First-principles data

In$_2$Pd$_3$Ba [P6/mmm, #191]; r2SCAN meta-GGA; ΔE$_f$ -0.69 eV atom⁻¹
Pd$_2$MnSc [P4/mmm, #123]; r2SCAN meta-GGA; ΔE$_f$ -0.71 eV atom⁻¹
Mo$_2$WTe$_2$S$_4$ [P3m1, #156]; r2SCAN+rVV10; ΔE$_f$ -0.65 eV atom⁻¹
Y2CoIr [Fm-3m]; r2SCAN meta-GGA; ΔE$_f$ -0.54 eV atom⁻¹